## cubic Rh6SbSn in Fm-3m, No. 225, neutral Rh vacancy, 32-atom supercell, referenced to the pure elements
MACE-MPA-0 (machine-learned potential) results
formation energy: 1.19 eV